compound; space group; system; method; surface formation energy [J m-2]
monocalcium aluminate(010) slab; P2_1/c; -; DFT-r2SCAN; 1.54
InSn4Bi; C2/m; (310) surface; DFT-r2SCAN; 0.16
La10C4I15(101) slab; P-1; -; r2SCAN+rVV10; 0.29
Mg2CdSeS2(310) slab; Cmc2_1; -; r2SCAN+rVV10; 0.61